Relaxed structures from a DFT study of interstitial O near the interface of Al2O3 on Ge(001)

They can include metastable forms and reference structures, such as a clean host or a free molecule. Learned potentials proposed many of the starting structures, and made any amorphous part.

A periodic cell (Al52Ge96H4O91, charge -2), relaxed in r2SCAN:
243
Lattice="11.3521 0 0 0 11.3521 0 0.9681 0.4424 29.8057" pbc="T T T"
O 8.406 8.71 0.025
Ge 5.039 10.515 0.432
Ge 2.099 1.924 0.476
Ge 4.591 4.413 0.534
Ge 7.479 1.373 0.71
Ge 10.581 4.811 0.681
Ge 1.056 6.474 0.795
Ge 7.106 6.951 0.79
Ge 9.756 9.578 0.791
O 5.989 5.546 0.939
Ge 3.323 0.247 1.867
Ge 5.965 2.88 1.914
Ge 0.295 2.966 1.87
Ge 5.888 8.709 1.906
Ge 3.023 5.661 1.969
Ge 0.174 8.411 2.023
Ge 8.853 5.801 2.077
Ge 8.783 11.33 2.168
Ge 1.72 10.053 3.182
Ge 7.352 4.339 3.34
Ge 4.44 7.224 3.276
Ge 10.273 1.505 3.358
Ge 4.612 1.527 3.47
Ge 1.712 4.241 3.46
Ge 7.316 9.939 3.506
Ge 10.165 7.171 3.6
Ge 0.35 0.086 4.748
Ge 5.921 5.807 4.717
Ge 3.063 8.629 4.733
Ge 8.791 2.924 4.771
Ge 3.15 2.893 4.881
Ge 0.291 5.7 4.863
Ge 5.964 11.422 4.882
Ge 8.755 8.598 4.95
Ge 10.202 4.307 6.248
Ge 4.554 4.392 6.218
Ge 1.686 7.2 6.221
Ge 4.493 10.005 6.221
Ge 10.237 10.061 6.23
Ge 1.721 1.474 6.266
Ge 7.406 1.507 6.251
Ge 7.319 7.147 6.271
Ge 5.967 2.952 7.638
Ge 3.124 5.792 7.642
Ge 0.277 2.913 7.66
Ge 8.788 5.742 7.655
Ge 0.263 8.606 7.65
Ge 5.921 8.611 7.654
Ge 3.131 11.416 7.679
Ge 8.828 11.463 7.677
Ge 4.552 1.517 9.079
Ge 10.227 1.525 9.108
Ge 7.393 4.337 9.08
Ge 1.698 4.362 9.07
Ge 4.523 7.205 9.078
Ge 10.191 7.183 9.089
Ge 1.689 10.017 9.066
Ge 7.37 10.033 9.072
Ge 5.979 5.793 10.446
Ge 3.088 2.908 10.493
Ge 8.797 2.933 10.519
Ge 11.64 5.783 10.518
Ge 3.09 8.611 10.481
Ge 8.773 8.613 10.512
Ge 6 11.486 10.52
Ge 11.665 11.458 10.485
Ge 4.553 4.368 11.806
Ge 10.242 4.322 11.935
Ge 7.339 7.185 11.939
Ge 4.501 10.054 11.855
Ge 10.218 10.084 11.87
Ge 1.679 1.496 11.987
Ge 7.428 1.537 12
Ge 1.688 7.245 11.956
Ge 3.17 5.758 13.24
Ge 5.931 3.026 13.296
Ge 8.821 5.76 13.313
Ge 5.865 8.649 13.288
Ge 11.618 8.745 13.341
Ge 11.55 2.846 13.444
Ge 3.136 11.414 13.38
Ge 8.945 11.491 13.401
Ge 1.796 4.3 14.63
Ge 7.346 10.077 14.594
Ge 4.645 1.48 14.715
Ge 4.467 7.193 14.743
Ge 10.184 7.291 14.677
Ge 7.443 4.314 14.769
Ge 1.633 10.145 14.909
Ge 10.12 1.609 15.135
Ge 11.761 5.871 15.826
Ge 6.448 0.488 15.97
Ge 6.257 6.057 15.985
Ge 8.556 8.573 16.024
Ge 3.108 2.787 16.094
Ge 2.776 8.357 16.142
Ge 7.94 2.466 16.361
Ge 0.563 0.436 16.563
O 7.461 7.24 16.675
O 1.488 7.058 16.82
H 11.042 5.177 16.996
O 1.769 1.909 17.087
O 6.385 3.151 17.373
O 9.102 9.498 17.377
H 5.942 11.51 17.362
O 3.59 9.12 17.456
O 3.588 3.547 17.636
O 5.771 5.856 17.718
O 8.711 2.324 18.051
O 11.703 11.01 18.09
O 6.475 9.161 18.196
Al 5.252 4.227 18.389
Al 6.597 7.356 18.546
Al 1.843 3.148 18.565
Al 1.001 6.767 18.586
Al 4.781 9.184 18.688
O 1.697 5.093 18.791
Al 7.057 2.421 18.971
O 11.411 3.062 18.977
Al 8.356 9.373 18.99
O 5.788 1.279 19.196
O 1.273 8.342 19.177
O 10.759 6.215 19.325
O 8.142 7.579 19.386
Al 11.7 9.794 19.393
Al 9.866 2.219 19.54
O 5.057 7.69 19.581
O 6.613 3.961 19.729
O 4.372 4.783 19.818
O 10.068 9.166 19.836
O 4.454 10.41 19.918
Al 11.198 4.582 20.025
O 7.715 10.662 20.044
O 2.498 3.01 20.214
Al 6.03 11.301 20.206
O 8.11 1.898 20.343
Al 2.714 4.93 20.319
Al 9.798 7.438 20.335
O 10.261 0.708 20.57
O 9.761 3.752 20.67
O 1.354 10.716 20.701
Al 5.629 4.444 21.135
O 2.954 6.584 21.063
Al 3.095 10.497 21.089
O 1.068 4.955 21.26
Al 4.52 7.514 21.279
Al 8.526 0.327 21.372
Al 8.4 3.138 21.602
Al 11.618 0.464 21.677
O 5.663 6.146 21.69
O 11.183 7.369 21.728
O 8.789 6.977 21.807
Al 2.703 2.412 21.88
Al 1.405 6.589 21.935
O 3.452 0.68 22
O 3.507 9.011 21.999
O 6.284 11.573 21.968
O 4.564 3.321 22.052
O 6.265 8.539 22.1
O 0.966 1.922 22.339
O 7.257 4.224 22.344
Al 7.085 7.001 22.276
O 8.796 1.7 22.579
O 8.505 10.367 22.699
Al 4.919 0.635 23.035
Al 10.041 7.105 23.07
Al 6.771 9.877 23.136
O 11.28 10.937 23.184
O 2.577 3.277 23.502
O 1.779 6.609 23.577
Al 4.295 3.493 23.8
Al 3.838 9.106 23.767
O 5.107 10.41 23.826
O 7.425 6.463 23.937
Al 9.777 10.279 24.017
Al 0.907 2.722 24.113
Al 7.117 4.621 24.107
O 10.403 5.781 24.226
O 10.002 8.478 24.156
O 4.83 1.855 24.298
Al 8.857 1.859 24.292
O 4.422 7.611 24.326
O 10.287 2.911 24.431
O 5.307 4.796 24.506
O 7.353 2.775 24.6
Al 1.048 10.977 24.617
O 2.578 10.047 24.653
Al 0.804 5.933 24.756
O 7.121 9.149 24.842
O 8.997 11.604 25.011
O 1.338 1.288 25.119
O 0.882 4.244 25.237
Al 9.968 4.411 25.42
Al 4.824 6.365 25.424
Al 7.632 7.492 25.375
O 11.171 10.115 25.573
O 8.158 4.73 25.678
Al 10.701 8.277 25.946
Al 5.151 1.458 26.027
O 12.038 7.08 26.068
O 6.568 0.42 26.195
Al 7.307 3.27 26.34
Al 6.436 10.002 26.307
O 6.293 6.888 26.401
O 9.033 7.678 26.394
Al 3.224 10.148 26.395
O 3.711 0.606 26.472
O 3.746 5.78 26.694
O 5.583 3.044 26.796
Al 8.395 11.707 26.774
Al 2.173 1.513 26.928
O 2.845 3.191 26.861
O 4.874 9.636 26.919
O 8.449 2.171 27.003
O 2.787 8.479 26.974
Al 1.002 3.913 27.064
O 10.431 4.026 27.062
O 1.684 10.954 27.232
Al 2.146 6.787 27.31
O 7.927 9.991 27.335
Al 11.25 10.585 27.45
O 10.007 0.447 27.553
O 11.968 2.227 27.564
Al 4.192 4.15 27.597
O 10.707 8.923 27.646
Al 10.157 2.317 27.798
O 1.467 5.301 27.934
Al 8.979 8.67 28.036
Al 6.322 6.774 28.204
O 5.719 5.106 28.521
Al 3.871 8.596 28.465
O 7.966 7.344 28.758
H 5.538 10.524 28.877
O 2.607 1.293 28.952
O 2.615 7.324 29.007
O 5.3 7.845 29.027
Al 2.092 10.988 29.019
H 10.836 4.93 29.195
O 11.731 10.769 29.311
O 4.023 3.618 29.421
O 9.611 2.573 29.473
O 3.29 9.909 29.474
O 7.304 0.731 29.656

A periodic cell (Al52Ge96H4O91, charge -2), relaxed in r2SCAN:
243
Lattice="11.3521 0 0 0 11.3521 0 0.9681 0.4424 29.8057" pbc="T T T"
O 8.405 8.721 0.032
O 5.862 5.484 0.323
Ge 4.975 10.51 0.395
Ge 4.331 4.356 0.476
Ge 1.969 1.863 0.597
Ge 7.414 1.408 0.671
Ge 10.558 4.817 0.723
Ge 7.023 6.882 0.695
Ge 1.022 6.513 0.805
Ge 9.731 9.614 0.783
Ge 5.815 8.659 1.838
Ge 3.276 0.208 1.899
Ge 0.198 2.944 1.939
Ge 5.853 2.906 1.851
Ge 2.967 5.689 2.013
Ge 8.756 5.772 2.043
Ge 0.114 8.432 2.032
Ge 8.717 11.361 2.141
Ge 1.663 10.046 3.207
Ge 7.26 4.325 3.333
Ge 4.384 7.247 3.301
Ge 10.175 1.502 3.399
Ge 7.249 9.923 3.447
Ge 4.561 1.538 3.461
Ge 1.647 4.245 3.474
Ge 10.078 7.166 3.567
Ge 5.864 5.816 4.727
Ge 0.288 0.089 4.76
Ge 8.698 2.921 4.787
Ge 3.003 8.637 4.759
Ge 3.097 2.895 4.883
Ge 0.21 5.703 4.852
Ge 8.691 8.608 4.923
Ge 5.913 11.412 4.851
Ge 10.129 4.315 6.245
Ge 4.499 4.391 6.222
Ge 1.618 7.192 6.22
Ge 4.445 10.017 6.222
Ge 10.179 10.054 6.226
Ge 1.666 1.479 6.27
Ge 7.331 1.492 6.255
Ge 7.271 7.16 6.267
Ge 5.909 2.95 7.644
Ge 3.068 5.792 7.642
Ge 11.569 2.919 7.654
Ge 8.734 5.755 7.659
Ge 5.873 8.619 7.654
Ge 11.562 8.607 7.652
Ge 3.081 11.425 7.682
Ge 8.778 11.462 7.675
Ge 4.501 1.52 9.088
Ge 10.18 1.525 9.106
Ge 7.346 4.338 9.079
Ge 1.647 4.362 9.07
Ge 4.474 7.207 9.073
Ge 10.146 7.186 9.096
Ge 1.643 10.018 9.066
Ge 7.325 10.035 9.075
Ge 5.935 5.797 10.444
Ge 3.039 2.913 10.499
Ge 8.757 2.937 10.519
Ge 11.601 5.787 10.522
Ge 3.05 8.615 10.481
Ge 8.733 8.62 10.518
Ge 5.959 11.49 10.523
Ge 11.624 11.463 10.486
Ge 4.513 4.372 11.807
Ge 10.207 4.323 11.936
Ge 7.302 7.186 11.938
Ge 4.465 10.056 11.857
Ge 10.183 10.088 11.876
Ge 1.64 1.497 11.993
Ge 7.392 1.54 12.002
Ge 1.656 7.248 11.959
Ge 3.139 5.764 13.247
Ge 5.901 3.033 13.294
Ge 8.79 5.764 13.311
Ge 5.834 8.653 13.291
Ge 11.593 8.751 13.345
Ge 3.107 11.419 13.382
Ge 8.911 11.496 13.408
Ge 11.518 2.852 13.452
Ge 1.772 4.303 14.638
Ge 7.316 10.077 14.601
Ge 4.625 1.483 14.713
Ge 4.448 7.192 14.748
Ge 10.163 7.29 14.674
Ge 7.423 4.31 14.768
Ge 1.616 10.145 14.916
Ge 10.101 1.608 15.146
Ge 11.74 5.877 15.835
Ge 6.425 0.491 15.978
Ge 6.246 6.057 15.988
Ge 8.541 8.574 16.021
Ge 3.098 2.792 16.099
Ge 2.767 8.359 16.153
Ge 7.927 2.466 16.375
Ge 0.56 0.442 16.57
O 7.461 7.23 16.672
O 1.473 7.061 16.822
H 11.022 5.187 17.008
O 1.768 1.911 17.095
O 6.396 3.157 17.37
O 9.106 9.497 17.365
H 5.898 11.514 17.362
O 3.594 9.117 17.461
O 3.591 3.549 17.639
O 5.763 5.861 17.72
O 8.72 2.329 18.061
O 11.713 11.003 18.089
O 6.483 9.156 18.185
Al 5.258 4.23 18.399
Al 1.857 3.156 18.581
Al 1.004 6.768 18.595
Al 6.604 7.356 18.554
Al 4.792 9.185 18.69
O 1.71 5.101 18.807
Al 7.077 2.435 18.986
O 11.426 3.07 18.986
Al 8.372 9.376 18.986
O 5.807 1.292 19.187
O 1.289 8.341 19.185
O 10.766 6.212 19.328
O 8.154 7.581 19.385
Al 11.718 9.795 19.4
Al 9.882 2.222 19.555
O 5.072 7.695 19.589
O 6.62 3.978 19.714
O 4.382 4.781 19.831
O 10.081 9.165 19.826
O 4.477 10.42 19.914
Al 11.218 4.588 20.044
O 7.731 10.67 20.029
O 2.514 3.021 20.229
Al 6.05 11.315 20.2
Al 2.73 4.942 20.338
Al 9.806 7.44 20.335
O 8.123 1.915 20.365
O 10.279 0.706 20.563
O 9.793 3.749 20.694
O 1.382 10.725 20.695
Al 5.655 4.44 21.142
O 2.982 6.593 21.082
Al 3.124 10.509 21.093
O 1.086 4.982 21.28
Al 4.553 7.522 21.296
Al 8.512 0.327 21.388
Al 8.447 3.127 21.643
Al 11.64 0.475 21.667
O 5.681 6.141 21.694
O 11.195 7.387 21.708
O 8.808 6.974 21.817
Al 2.755 2.41 21.887
Al 1.425 6.63 21.933
O 6.344 11.615 21.949
O 3.503 0.682 22.004
O 3.535 9.022 21.998
O 4.604 3.304 22.066
O 6.293 8.526 22.095
O 1.009 1.918 22.339
O 7.289 4.243 22.318
Al 7.105 6.984 22.292
O 8.874 1.68 22.592
O 8.524 10.334 22.693
Al 4.985 0.649 23.035
Al 10.075 7.106 23.065
Al 6.81 9.826 23.17
O 11.325 10.927 23.17
O 2.615 3.282 23.505
O 1.763 6.723 23.585
Al 4.336 3.473 23.827
Al 3.884 9.118 23.761
O 5.164 10.41 23.804
O 7.434 6.453 23.956
Al 9.823 10.257 23.975
Al 0.949 2.723 24.103
Al 7.144 4.614 24.092
O 10.072 8.475 24.15
O 10.453 5.786 24.217
O 4.869 1.84 24.32
Al 8.932 1.856 24.317
O 4.495 7.625 24.296
O 10.361 2.922 24.431
O 7.425 2.794 24.512
O 5.336 4.791 24.508
O 2.631 10.07 24.647
Al 1.087 10.976 24.604
Al 0.851 5.944 24.748
O 7.134 9.084 24.865
O 9.077 11.567 24.975
O 1.376 1.288 25.113
O 0.939 4.264 25.232
Al 10.007 4.427 25.41
Al 4.852 6.366 25.406
Al 7.621 7.421 25.445
O 11.241 10.095 25.579
O 8.214 4.728 25.659
Al 10.718 8.274 25.942
Al 5.232 1.467 26.068
O 12.026 7.017 26.134
O 6.633 11.722 26.14
Al 7.377 3.235 26.271
Al 6.465 9.97 26.31
O 9.069 7.668 26.381
Al 3.26 10.197 26.387
O 3.762 0.625 26.502
O 3.565 5.942 26.512
O 6.285 6.811 26.483
Al 8.451 11.668 26.709
O 8.62 2.15 26.782
O 5.785 2.936 26.817
O 2.842 3.187 26.835
Al 2.204 1.513 26.915
O 4.887 9.628 26.907
Al 1.004 3.896 27.035
O 2.737 8.578 27.009
O 10.504 4.092 27.07
O 1.71 10.998 27.239
Al 2.134 6.882 27.264
O 7.966 9.989 27.319
Al 11.286 10.575 27.441
O 11.973 2.221 27.545
O 10.026 0.414 27.574
O 10.74 8.913 27.647
Al 10.18 2.298 27.761
Al 3.568 4.517 27.776
O 1.787 5.175 27.97
Al 9.008 8.693 28.026
Al 6.263 6.691 28.363
O 5.167 5.199 28.492
Al 3.863 8.639 28.472
O 7.969 7.417 28.693
H 5.48 10.59 28.817
O 2.577 1.309 28.996
O 2.572 7.344 28.997
Al 2.095 10.997 29.025
O 5.294 7.924 29.051
H 10.928 4.957 29.169
O 11.742 10.761 29.311
O 9.509 2.599 29.386
O 3.285 9.924 29.52
O 3.755 3.678 29.614
O 7.259 0.721 29.664

A periodic cell (Al52Ge96H4O91), relaxed in r2SCAN:
243
Lattice="11.3521 0 0 0 11.3521 0 0.9681 0.4424 29.8057" pbc="T T T"
O 8.473 8.593 0.045
Ge 3.999 4.421 0.338
Ge 5.011 10.578 0.409
Ge 1.975 1.865 0.594
Ge 7.587 1.322 0.709
O 5.566 3.755 0.716
Ge 10.591 4.82 0.716
Ge 1.049 6.512 0.789
Ge 7.374 7.301 0.782
Ge 9.848 9.556 0.844
Ge 3.344 0.278 1.911
Ge 5.801 8.744 1.919
Ge 0.241 2.969 1.955
Ge 6.256 2.833 2.094
Ge 2.954 5.746 2.089
Ge 8.847 5.801 2.097
Ge 0.248 8.419 2.077
Ge 8.816 11.277 2.192
Ge 1.769 10.082 3.235
Ge 10.263 1.481 3.424
Ge 4.479 7.228 3.351
Ge 4.632 1.584 3.497
Ge 1.681 4.235 3.525
Ge 7.453 4.391 3.508
Ge 7.3 9.934 3.526
Ge 10.174 7.197 3.62
Ge 0.377 0.091 4.8
Ge 5.951 5.828 4.816
Ge 3.085 8.644 4.788
Ge 5.976 0.099 4.903
Ge 3.161 2.917 4.928
Ge 8.852 2.915 4.88
Ge 0.281 5.72 4.911
Ge 8.758 8.616 4.977
Ge 1.743 1.485 6.312
Ge 7.41 1.515 6.303
Ge 10.243 4.32 6.328
Ge 4.562 4.401 6.276
Ge 1.696 7.21 6.26
Ge 7.352 7.178 6.337
Ge 4.526 10.025 6.259
Ge 10.25 10.07 6.262
Ge 8.847 0.119 7.713
Ge 0.315 2.92 7.719
Ge 5.977 2.959 7.688
Ge 3.136 5.807 7.686
Ge 8.806 5.751 7.709
Ge 0.275 8.618 7.685
Ge 5.944 8.636 7.704
Ge 3.152 11.424 7.716
Ge 4.567 1.521 9.121
Ge 10.245 1.534 9.143
Ge 7.406 4.346 9.121
Ge 1.726 4.371 9.119
Ge 4.539 7.221 9.112
Ge 10.213 7.193 9.129
Ge 1.703 10.027 9.097
Ge 7.394 10.048 9.114
Ge 3.109 2.913 10.534
Ge 5.99 5.803 10.477
Ge 3.103 8.621 10.51
Ge 8.793 8.621 10.546
Ge 11.681 11.465 10.515
Ge 8.812 2.939 10.55
Ge 11.66 5.791 10.553
Ge 6.02 11.496 10.556
Ge 4.573 4.373 11.836
Ge 4.517 10.062 11.878
Ge 10.236 10.09 11.898
Ge 1.696 1.501 12.015
Ge 7.447 1.542 12.031
Ge 10.26 4.327 11.958
Ge 7.355 7.193 11.964
Ge 1.707 7.252 11.984
Ge 5.949 3.028 13.32
Ge 3.186 5.762 13.262
Ge 8.838 5.764 13.329
Ge 5.878 8.655 13.308
Ge 11.635 8.749 13.361
Ge 3.153 11.417 13.401
Ge 8.962 11.495 13.427
Ge 11.564 2.85 13.464
Ge 1.812 4.301 14.643
Ge 7.362 10.077 14.611
Ge 4.665 1.479 14.734
Ge 10.204 7.29 14.69
Ge 7.46 4.318 14.78
Ge 4.482 7.198 14.758
Ge 1.649 10.147 14.922
Ge 10.135 1.618 15.153
Ge 11.776 5.868 15.838
Ge 6.467 0.486 15.99
Ge 6.271 6.055 15.991
Ge 8.571 8.564 16.029
Ge 3.124 2.785 16.102
Ge 2.787 8.356 16.152
Ge 7.943 2.475 16.372
Ge 0.581 0.443 16.564
O 7.485 7.226 16.677
O 1.502 7.058 16.824
H 11.055 5.176 17.007
O 1.786 1.906 17.088
O 6.394 3.149 17.366
O 9.123 9.493 17.374
H 5.959 11.52 17.384
O 3.6 9.124 17.459
O 3.596 3.551 17.641
O 5.777 5.855 17.718
O 8.724 2.335 18.052
O 11.717 11.005 18.08
O 6.494 9.151 18.183
Al 5.26 4.227 18.394
Al 1.861 3.155 18.568
Al 1.012 6.77 18.59
Al 6.609 7.348 18.551
Al 4.801 9.181 18.681
O 1.706 5.099 18.81
Al 7.072 2.43 18.976
O 11.43 3.069 18.968
Al 8.364 9.372 18.98
O 5.794 1.303 19.21
O 1.289 8.341 19.186
O 10.771 6.217 19.325
O 8.152 7.579 19.39
Al 11.71 9.791 19.383
Al 9.89 2.227 19.527
O 5.072 7.689 19.579
O 6.628 3.973 19.715
O 4.379 4.772 19.828
O 10.076 9.17 19.831
O 4.475 10.421 19.897
Al 11.224 4.588 20.027
O 7.723 10.669 20.024
O 2.502 3.017 20.223
Al 6.042 11.312 20.199
O 8.127 1.9 20.344
Al 2.726 4.937 20.335
Al 9.806 7.441 20.323
O 10.281 0.702 20.541
O 9.794 3.745 20.675
O 1.369 10.722 20.683
Al 5.646 4.427 21.131
O 2.981 6.584 21.089
Al 3.111 10.509 21.056
Al 8.56 0.32 21.338
O 1.079 4.98 21.283
Al 4.549 7.515 21.281
Al 8.441 3.123 21.608
Al 11.63 0.456 21.653
O 5.679 6.129 21.682
O 11.191 7.394 21.717
O 8.805 6.964 21.805
Al 2.733 2.399 21.869
Al 1.42 6.629 21.928
O 3.47 0.673 21.999
O 3.519 9.03 21.968
O 6.296 11.55 21.971
O 4.597 3.284 22.056
O 6.276 8.526 22.076
O 0.981 1.905 22.332
O 7.286 4.211 22.324
Al 7.099 6.986 22.254
O 8.863 1.672 22.567
O 8.517 10.344 22.661
Al 4.937 0.638 23.038
Al 10.062 7.094 23.05
Al 6.775 9.88 23.091
O 11.285 10.902 23.158
O 2.594 3.268 23.49
O 1.741 6.723 23.589
Al 3.854 9.126 23.717
Al 4.315 3.46 23.802
O 5.128 10.409 23.837
O 7.413 6.439 23.925
Al 9.772 10.248 23.96
Al 0.923 2.705 24.069
Al 7.139 4.586 24.083
O 10.421 5.782 24.227
O 4.474 7.629 24.219
O 9.993 8.452 24.169
O 4.842 1.834 24.322
Al 8.904 1.832 24.282
O 10.327 2.897 24.445
O 7.404 2.755 24.547
O 5.326 4.778 24.48
O 2.599 10.039 24.641
Al 1.055 10.935 24.572
Al 0.823 5.925 24.732
O 7.14 9.133 24.819
O 9.039 11.56 24.992
O 1.35 1.251 25.074
O 0.909 4.244 25.208
Al 4.844 6.366 25.291
Al 7.619 7.472 25.337
Al 9.977 4.41 25.409
O 11.225 10.054 25.575
O 8.182 4.708 25.663
Al 10.694 8.238 25.922
Al 5.189 1.479 26.067
O 12.012 6.993 26.136
O 6.597 11.735 26.195
Al 7.344 3.222 26.296
Al 6.425 9.979 26.265
O 3.591 5.935 26.436
O 6.261 6.904 26.383
O 9.015 7.594 26.387
Al 3.24 10.17 26.368
O 3.737 0.594 26.495
O 2.832 3.138 26.733
Al 8.415 11.666 26.735
Al 2.156 1.477 26.805
O 5.706 2.987 26.806
O 8.551 2.144 26.904
O 4.872 9.599 26.925
Al 0.988 3.875 26.999
O 2.722 8.561 27.019
O 10.492 4.079 27.072
Al 2.149 6.859 27.236
O 1.68 10.982 27.23
O 7.912 9.928 27.33
Al 11.253 10.534 27.416
O 11.969 2.197 27.497
Al 3.607 4.475 27.583
O 10.664 8.877 27.631
O 10.006 11.737 27.573
Al 10.178 2.28 27.76
O 1.84 5.138 27.906
Al 8.937 8.58 27.936
Al 6.205 6.853 28.166
O 5.223 5.344 28.444
Al 3.865 8.655 28.474
O 7.902 7.288 28.844
H 5.525 10.607 28.84
O 2.527 1.311 29.035
O 2.636 7.294 28.987
Al 2.081 10.996 29.002
O 5.311 7.951 29.1
H 10.964 4.975 29.157
O 11.727 10.685 29.296
O 9.655 2.56 29.442
O 3.791 3.644 29.471
O 3.275 9.931 29.516
O 7.326 0.754 29.696
